Simulation summary

[hybrid DFT (HSE06)] AuTi4C2As in P-6m2, Au-site Cu (CuAu), 1 in 4: density of states within about 0.4 eV of the Fermi level = 0.494 states/eV per atom
[GAM] B2 NiAl in Pm-3m, Bi substituting for Ni, 1 in 16: density of states within about 0.4 eV of the Fermi level = 0.392 states/eV per atom
[r²SCAN+D3(BJ)] LaCu2Bi2S2O4 in C2/m, I substituting for S, 1 in 8: density of states within about 0.4 eV of the Fermi level = 0.273 states/eV per atom
[DFT (LDA)] PdScY in P31m: density of states within about 0.4 eV of the Fermi level = 1.097 states/eV per atom
[rev-vdW-DF2] PtTiS4 in P-3m1, neutral Pt monovacancy (VPt), 24-atom cell: density of states within about 0.4 eV of the Fermi level = 0.413 states/eV per atom
[DFT (PBEsol)] Rh6NiPt in Cmmm (remark: doubtful: it relaxed to a cell whose proportions differ from the given one's by over 8%): density of states within about 0.4 eV of the Fermi level = 1.493 states/eV per atom, spin polarisation near the Fermi level = -1.66 %, shear modulus (Hill average) = 150.2 GPa, Young's modulus (Hill average) = 383.1 GPa, highest zone-centre vibration of the computed cell = 260.8 cm⁻¹, largest spin moment on one atom = 0.393 μB
[DFT (r2SCAN)] Pd2PtTe6 in P-3m1, Te-site I (ITe) (site 2 of 3), 1 in 24: density of states within about 0.4 eV of the Fermi level = 0.446 states/eV per atom
[DFT (PBEsol)] Hf2IrAl3 in R-3m, neutral Al-on-Hf antisite, 24-atom cell: density of states within about 0.4 eV of the Fermi level = 0.625 states/eV per atom